With DFT (PBEsol), we obtain for a (10-10)-oriented trigonal Al2GaScO6 surface (space group P-3m1) (film thickness 10.9 Å) an ionization potential of 6.1 eV.

With DFT (r2SCAN), we obtain for a (001)-oriented orthorhombic TiV2O5 surface (space group Cmcm) (film thickness 14.6 Å) an ionization potential of 3.9 eV.

With HISS, we obtain for a (100)-oriented tetragonal GdCsTe4 surface (space group P4/nbm) (film thickness 10.2 Å) an ionization potential of 5.0 eV.

Calculations on a (001)-oriented monoclinic ordered Ga0.5Al0.5P surface (space group P2_1/m) (film thickness 6.4 Å) with hybrid DFT (HSE06) yield an ionization potential of 6.1 eV.

With optB86b-vdW, we obtain for a (110)-oriented orthorhombic WMgCa2N4 surface (space group Pmn2_1) (film thickness 9.5 Å) an ionization potential of 3.8 eV.

With hybrid DFT (HSE06), we obtain for the (11-20) surface of Pb2CdSn2S5 (space group R-3m) (8.1 Å film) an ionization potential of 5.0 eV.

With hybrid DFT (HSE06), we obtain for a (100)-oriented tetragonal HgTl2GeTe4 surface (space group I-42m) (film thickness 4.2 Å) an ionization potential of 5.4 eV.

Calculations on a (010)-oriented monoclinic ordered In0.6Al0.4P surface (space group Cm) (film thickness 6.1 Å) with r2SCAN+D4 yield an ionization potential of 5.7 eV.

With PBEsol+D3, we obtain for a sheet of monoclinic Bi2Sb4SeTe8 (space group Cm) (2 layers thick) (remark: doubtful) an ionization potential of 4.8 eV.

With SCAN+rVV10, we obtain for a (110)-oriented tetragonal Mg3BN3 surface (space group P4/mmm) (film thickness 4.4 Å) an ionization potential of 4.4 eV.

With DFT-LDA, we obtain for a (100)-oriented orthorhombic Ti2HfSiO8 surface (space group Imm2) (film thickness 9.6 Å) an ionization potential of 7.6 eV.

Calculations on a (110)-oriented CaIrO3-type MgSiO3 surface (film thickness 7.7 Å) with r2SCAN+rVV10 yield an ionization potential of 6.3 eV.

Calculations on a (010)-oriented orthorhombic AgRbH2Br4 surface (space group I222) (film thickness 4.0 Å) with DFT-LDA yield an ionization potential of 6.0 eV.

Calculations on a sheet of orthorhombic Si2Se (space group Cmcm) (number of layers: 1) with DFT-LDA yield an ionization potential of 4.8 eV.

With r2SCAN+rVV10, we obtain for a (11-20)-oriented rhombohedral AlZnAsS surface (space group R3m) (film thickness 5.9 Å) an ionization potential of 5.8 eV.

With hybrid DFT (HSE06), we obtain for the (100) surface of Rb2CrCl4 (space group I4/mmm) (12.4 Å film) an ionization potential of 3.3 eV.

Calculations on the (311) surface of gray tin (Sn) (film thickness: 5.9 Å, termination: H) with DFT-LDA yield an ionization potential of 5.0 eV.

With hybrid DFT (HSE06), we obtain for a (10-11)-oriented rhombohedral BaNa4As2 surface (space group R-3m) (film thickness 12.8 Å) an ionization potential of 2.2 eV.

Calculations on the (110) surface of GaAlNAs (space group Pmn21) (12.6 Å film) with PBEsol+D3(BJ) yield an ionization potential of 5.4 eV.

With TM, we obtain for neutral antisite Pt on the Se sublattice (site 1 of 2) in a sheet of ordered PtS0.5Se1.5 (24-atom host supercell) (remark: doubtful) an ionization potential of 5.8 eV.

Calculations on a (11-20)-oriented rhombohedral IrKSe2 surface (space group R-3m) (film thickness 7.7 Å) with r2SCAN+SOC yield an ionization potential of 3.7 eV.

With DFT-LDA, we obtain for a sheet of ZrS2Br2 an ionization potential of 6.3 eV.

With DFT (PBEsol), we obtain for the (100) surface of AgCd2GaS4 (space group I-42m) (14.4 Å film) an ionization potential of 6.3 eV.

Calculations on a sheet of monoclinic ordered Sn0.5Ge0.5Se2 (space group C2/c) (2 layers thick) with r2SCAN+D3(BJ) yield an ionization potential of 6.1 eV.

Calculations on a (11-20)-oriented rhombohedral SnIn2SrO6 surface (space group R-3) (film thickness 5.5 Å) with hybrid DFT (HSE06) yield an ionization potential of 7.1 eV.

Calculations on a (110) film of SnCdSb2 (around 14 Å in thickness) with hybrid DFT (HSE06) yield an ionization potential of 4.9 eV.

With hybrid DFT (HSE06), we obtain for a (11-20)-oriented rhombohedral Cd3Mg2S4Te surface (space group R3m) (film thickness 8.3 Å) an ionization potential of 6.2 eV.

With r2SCAN+D3(BJ)-ATM, we obtain for a (001)-oriented orthorhombic CuYS2 surface (space group P2_12_12_1) (film thickness 18.5 Å) an ionization potential of 5.6 eV.

Calculations on a (10-11)-oriented hexagonal Gd2O2S surface (space group P-3m1) (film thickness 5.9 Å) with hybrid DFT (HSE06) yield an ionization potential of 2.4 eV.

Calculations on a (100)-oriented monoclinic HgGeSe surface (space group P2_1/m) (film thickness 11.8 Å) with SCAN+rVV10 yield an ionization potential of 4.5 eV.

Calculations on a (100)-oriented orthorhombic AlFe2LaO6 surface (space group Imm2) (film thickness 5.6 Å) with HSE03 yield an ionization potential of 5.6 eV.

Calculations on a sheet of Hf2ZrTiS8 (space group Pm) (2 layers) with TASK yield an ionization potential of 6.7 eV.